DFT results

amorphous Ge46As19Se35; r²SCAN+rVV10 (remark: a learned potential made the glass); mass density 4.828 g cm⁻³; Young's modulus 37.2 GPa; ⟨CN⟩ 3.12; bond length averaged over all bonds 2.469 Å; formation energy -0.0361 eV/atom
amorphous 37.9In2O3–40HfO2–22.1SnO2 (mol%); r²SCAN+rVV10 (remark: a learned potential made the glass); mass density 7.594 g cm⁻³; Young's modulus 124 GPa; average coordination number of the cations 5.90; bond length averaged over all bonds 2.126 Å; formation energy -2.38 eV/atom